formula	system	method	remark	result
the reaction CH3CH2I* → CH2CH2I* + H* on Mo(110) precovered with 3.6 PF3 per nm²	1.12 nm² cell	RPBE//rev-vdW-DF2	any barrier to entering the layer is left out; the saddle is mainly another motion than the bond's breaking; further bonds break past the saddle	energy of the transition state relative to the gas-phase reactant -0.12 eV
CHCNH2 on Al/Cu-terminated η2-CuAl(001) (axis setting b < c < a)	-	detailed balance with unit sticking on rev-vdW-DF2	this method missed its lab check on binding energies	log10 of the desorption rate constant in s⁻¹ (200 °C) -9.0; log10 of the desorption rate constant in s⁻¹ (300 °C) -4.3; log10 of the desorption rate constant in s⁻¹ (400 °C) -1.0